ωB97M-V/SMD//B3LYP-D4 with no outer waters predicts that [Ce(C2O4)2(H2O)5] (solvent: water) (capped square antiprismatic, singlet, ligand bound by 4 carboxyl O; ligand, in any protonation state: oxalate) has an intrinsic atomic orbital charge on Ce of 1.39 e, a mean intrinsic atomic orbital charge per oxalate ligand of -1.18 e, a mean intrinsic atomic orbital charge per water ligand of 0.19 e and an intrinsic atomic orbital charge on the most positive H of 0.433 e.